gas-phase dissociation Ni(CO)3(PMe3) → Ni(CO)2(PMe3) + CO / PBE0-D3(BJ)//ωB97X-D3(BJ) (remark: not checked against measurements) / BDE at 0 K 1.31 eV
*CH3CH(CH3)NCHC → *CH3C(CH3)NCHC + *H on CoSi2(111) (Si-terminated) / optB88-vdW//rev-vdW-DF2 (remark: not checked against measurements) / reaction energy for separately adsorbed reactants and products 0.46 eV